DFT results

| Compound | Symmetry | Theory | Remark | Result |
|---|---|---|---|---|
| Na2ZnGeSeS3 | Cm | DFT-PBEsol | - | arithmetic mean of the Voigt and Reuss shear moduli 14.33 GPa; polycrystalline Young's modulus (Hill) 38.35 GPa; polycrystalline Poisson's ratio ν (Hill average) 0.339; polycrystalline P-wave velocity 4.145 km/s; vt (polycrystal) 2.047 km/s |
| SrRhGe3 | I4mm | PET-OMat-S (machine-learned potential) | - | arithmetic mean of the Voigt and Reuss shear moduli 27.43 GPa; polycrystalline Young's modulus (Hill) 73.61 GPa; C11 103.9 GPa; C12 65.27 GPa; C13 62.26 GPa; C33 111.8 GPa |
| Ta2NiAu | P4mm | SevenNet-0 (machine-learned potential) | doubtful: it relaxed to a cell whose proportions differ from the given one's by over 8% | arithmetic mean of the Voigt and Reuss shear moduli 26.06 GPa; polycrystalline Young's modulus (Hill) 74.97 GPa; C11 221.1 GPa; C12 205.5 GPa; C13 190.5 GPa; C33 219.2 GPa |
| NaLiZnSeS | Cm | PET-OMAD-S+D3(BJ) (machine-learned potential) | - | arithmetic mean of the Voigt and Reuss shear moduli 26.63 GPa; polycrystalline Young's modulus (Hill) 66.52 GPa; ω_max(Γ) of the simulation cell 466.1 cm-1; formation energy referenced to the P3m1 phases of NaLiZnSe2 and NaLiZnS2 4.690 meV per atom; polycrystalline Poisson's ratio ν (Hill average) 0.249; polycrystalline P-wave velocity 4.596 km/s |